Task: estimate the r²SCAN+rVV10 result for the band of the Si-O stretch of O bonded to Ru and Si (one mode per cell) at the reacting site before the step O-Ru(C5H5)* + HCOOH → O-Ru(O2CH)* + CpH (earlier: RuCp2 binds at O-H and loses Cp as CpH) on α-cristobalite SiO2(101) with a single-silanol density of 4.9 nm⁻² (1.6 nm² supercell) (remark: such values missed their lab check in r2SCAN+rVV10).
Answer: vibrational frequency in the harmonic approximation 1017 cm^-1 and ω_harm (D in place of H) 1016 cm^-1

Q: What does r²SCAN+rVV10 give for a gain peak (mostly the C-H stretch of CH3 bonded to C; the higher in wavenumber of 2 such) in the infrared difference spectrum (after less before, reacting groups only, field normal to the surface, 20 cm-1 line width) of the step SiH3(NiPr2) → SiH3* + NiPr2* on uncovered (110) face of molybdenum (1.1 nm² supercell) (remark: such values missed their lab check in r2SCAN+rVV10; the product may have lower forms)?
A: The vibrational frequency in the harmonic approximation is 3059 cm^-1.

Task: estimate the rev-vdW-DF2 result for the band of the Hf-O stretch of OH bonded to Ge and Hf (mixed with the antisymmetric Hf-Cl stretch of Cl bonded to Hf; one mode per cell) at the reacting site after the step O-H* + HfCl4 → O-HfCl3* + HCl on Ge(100)-(2×1):H,OH (one of each per dimer, OH at the same end of every dimer in a row) (1.3 nm² supercell) (remark: the product may have lower forms).
Answer: vibrational frequency in the harmonic approximation 362 cm^-1

Q: What does HSE06 at r²SCAN's lattice give for the Li-Si pair (Li(Ga)–Si(Ga)) in monoclinic gallium sesquioxide (charge +1, at a 4-fold site of Ga, C1 symmetry, local vibrational mode: the highest of 3, mainly a stretch of O-Si) (remark: its lab check passed, but had no case like this)?
A: The vibrational frequency in the harmonic approximation is 990 cm^-1.